Calculated properties

| formula | system | method | remark | result |
|---|---|---|---|---|
| bare W(110) | reaction MoCl5 → MoCl4* + Cl* at a full inhibitor layer of tris(dimethylamino)(methyl)silane (bound by SiMe(NMe2)3 → SiC5H15N2* + C2H6N*; 1.3 per nm²), 1.48 nm² cell | rev-vdW-DF2//r2SCAN+rVV10 | not checked against measurements; the inhibitors move aside, over an unknown barrier | transition-state level, with the zero of energy at the separated reactants -2.66 eV; transition-state energy relative to the adsorbed state 0.22 eV; shift of the transition-state energy by the inhibitor, inhibited less uninhibited surface, each at its best site 3.47 eV; E(adsorbed products) − E(separated reactants) -2.72 eV |
| amorphous Si3N4 surface with 4.3 NH2 nm⁻² and 4.3 NH nm⁻² | reaction Ta(NtBu)(NMe2)3 → TaC10H27N4* (in which the surface's N-Si bond parts; Ta(NtBu)(NMe2)3 = (tert-butylimido)tris(dimethylamido)tantalum), 1.16 nm² supercell | HSE06-D3(BJ)//r2SCAN+rVV10 | r2SCAN+rVV10 missed its lab check on barriers; its edge-sharing tetrahedra may be unusually reactive; one patch of a glass that a learned potential made; the slab has a lower form | transition-state level, with the zero of energy at the separated reactants -0.06 eV |
| amorphous SiO2 with 4.1 OH per nm² | reaction O-H* + MoCl5 → O-MoCl4* + HCl at a full inhibitor layer of trimethoxy(phenyl)silane (bound by SiPh(OMe)3 + H* → SiC8H11O2* + CH4O; 2.1 per nm²), 1.45 nm² cell | optB88-vdW//r2SCAN+rVV10 | not checked against measurements; an unconfirmed saddle; one patch of a glass that a learned potential made; the slab has a lower form | transition-state level, with the zero of energy at the separated reactants 0.03 eV; transition-state energy relative to the adsorbed state 0.89 eV; shift of the transition-state energy by the inhibitor, inhibited less uninhibited surface, each at its best site 0.65 eV |
| m-ZrO2(-111) hydroxylated with 4.5 bridging OH nm⁻² | reaction Hf(NMe2)4 → Hf(NMe2)3* + NMe2* (Hf(NMe2)4 = tetrakis(dimethylamido)hafnium), 1.33 nm² supercell | ωB97M-V//r2SCAN+rVV10 | r2SCAN+rVV10 missed its lab check on barriers | transition-state level, with the zero of energy at the separated reactants -1.77 eV |
| amorphous Al2O3 with 7.2 OH per 100 Å² of surface | reaction C6H13S* + H2 → HexSH + H* at a full inhibitor layer of hexanethiol (bound by HexSH + OH* → C6H13S* + H2O; 4.5 per nm²), 1.11 nm² supercell | ωB97M-V//r2SCAN+rVV10 | r2SCAN+rVV10 missed its lab check on layers' densities and losses; one patch of a glass that a learned potential made; the slab has a lower form | transition-state level, with the zero of energy at the separated reactants 1.91 eV; reaction energy including product desorption, relative to the separated reactants 1.54 eV |
| bare Ru(0001) | reaction Ru(tmm)(CO)3 → Ru(tmm)(CO)2* + CO* (Ru(tmm)(CO)3 = tricarbonyl(trimethylenemethane)ruthenium) at a full inhibitor layer of benzaldehyde (bound by benzaldehyde → C7H5O* + ½ H2; 2.5 per nm²), less one molecule per cell,, 1.57 nm² cell | r2SCAN+rVV10 | not checked against measurements; the inhibitors move aside, over an unknown barrier; the top may be a constrained point on the way into the layer | transition-state level, with the zero of energy at the separated reactants -0.43 eV; shift of the transition-state energy by the inhibitor, inhibited less uninhibited surface, each at its best site 3.51 eV |
| amorphous HfO2 with 6.7 OH per 100 Å² of surface | reaction O-H* + Ru(tmm)(CO)3 → O-Ru(CO)3(tmm·H)* (Ru(tmm)(CO)3 = tricarbonyl(trimethylenemethane)ruthenium) at a full inhibitor layer of butanethiol (bound by BuSH + OH* → C4H9S* + H2O; 3.3 per nm²), 1.19 nm² supercell | rev-vdW-DF2//r2SCAN+rVV10 | not checked against measurements; from a constrained structure, not a true saddle; one patch of a glass that a learned potential made; the true top may be higher | transition-state level, with the zero of energy at the separated reactants 1.99 eV; transition-state energy relative to the adsorbed state 2.53 eV; shift of the transition-state energy by the inhibitor, inhibited less uninhibited surface, each at its best site 1.45 eV |
| bare copper(111) | reaction [C5H4N]* + HfCp(NMe2)3 → NMe2* + [C5H4N]Hf(C5H5)(NMe2)2* (HfCp(NMe2)3 = (cyclopentadienyl)tris(dimethylamido)hafnium) at a full inhibitor layer of pyridine (bound by pyridine → C5H4N* + ½ H2; 4.7 per nm²), 1.48 nm² supercell | r2SCAN+rVV10 | not checked against measurements; from a constrained structure, not a true saddle | transition-state level, with the zero of energy at the separated reactants 5.23 eV; transition-state energy relative to the adsorbed state 5.88 eV |